formula  symmetry  theory  energy relative to the composition-weighted average of LiAgS and LiAgSe in their Pmn21 forms [meV per atom]
Li₂Ag₂SeS  Pm  PET-OMAD-S (machine-learned potential)  3.243